Computed values

Calculations on V<sub>B</sub> in h-BN (space group P6<sub>3</sub>/mmc, hexagonal) (at the measured lattice, charge -3, atom: B with 3 N at 1.39 to 1.48 Å, 3.4 Å from the defect) with r2SCAN yield a B Bader charge q (ground state) of 2.19 e and a Δq<sub>Bader</sub>(B) relative to the pristine bulk of -0.03 e.
With r2SCAN, we obtain for the B<sub>Si</sub>–P<sub>Si</sub> center in alpha-quartz SiO<sub>2</sub> (space group P3<sub>2</sub>21, trigonal) (charge 0, atom: B with 3 O at 1.37 to 1.38 Å, part of the defect) a B Bader charge q (ground state) of 2.41 e.
With r²SCAN on r²SCAN+rVV10 geometries, we obtain for a B atom (in BCl2; bonded to 2 Cl, and to Si of the surface) of reacted BCl3 (split into BCl2 (on Si) and Cl (on Si)) on Si(100)-p(2×2) (clean, buckled dimers) (adsorption density 0.85 nm⁻²) (remark: other products may be lower) a ground-state QTAIM charge of B of 0.84 e.